Calculated properties

When the Pd_V defect in orthorhombic TaVO5 in Pnma, orthorhombic (1/4 substitution) is calculated with MS-B86bl (remark: doubtful: it includes the strain energy of another functional's geometry), the substitution energy is 10.67 eV. We ran hybrid DFT (HSE06) on Ag substituting for Pd (13-fold site) in Pd6Sn2Te in P-62m (1 in 18) (remark: doubtful: it includes the strain energy of another functional's geometry) and found that its substitution energy is 1.13 eV. When the Cu_Ti defect in NiAs-type TiSe (1/18 substitution) is calculated with DFT (r2SCAN), the substitution energy is 1.81 eV. We ran DFT-PBEsol on the Cu_Ni defect (14-fold site) in tetragonal ScNi5Al4 in P4/mmm, tetragonal (1/20 substitution) and found that its substitution energy is 0.83 eV. When Ag substituting for In in InTe in Fm-3m (1 in 16) is calculated with DFT (LDA) (remark: doubtful: it includes the strain energy of another functional's geometry), the substitution energy is 0.63 eV. When the I_S defect (site 2 of 2) in 4H-ZnS (1/16 substitution) is calculated with r2SCAN+rVV10 (remark: doubtful: it includes the strain energy of another functional's geometry), the substitution energy is 2.92 eV. We ran PET-MAD-S 1.6+D3(BJ) (machine-learned potential) on the Br_Te defect in trigonal ordered WS0.25Se1.5Te0.25 in P3m1, trigonal (1/4 substitution) and found that its substitution energy is -0.14 eV. We ran DFT-PBEsol on the Au_Zn defect in stannite-type Cu2ZnSiTe4 (1/4 substitution) and found that its substitution energy is 0.70 eV.